Formula, Symmetry, Case, Theory, Remark, Result
Nb₃ReS₄Se₄, "P3m1, no. 156", -1% biaxial strain in the (0001) plane, PBE+D3(BJ), -, density of electronic states g(E) within roughly 0.4 eV on either side of the Fermi level 0.685 states/eV per atom; strain energy per atom 2.866 meV per atom; ⟨σ∥⟩ (tension positive) -2.095 GPa
TiWAl₂Co₂, "Pm, no. 6", -, WC, -, theoretical energy band gap 0.00 eV
Ir₂TlGe₂, "P3̄m1, no. 164", -, optB86b-vdW, doubtful: it includes the strain energy of another functional's geometry, ΔHf 0.11 eV/atom
Ba2FeTaO6, P4/mmm, +1.5% biaxial strain in the (001) plane, PET-OMat-S (machine-learned potential), not the ground state, strain energy per atom 5.632 meV per atom; ⟨σ∥⟩ (tension positive) 4.227 GPa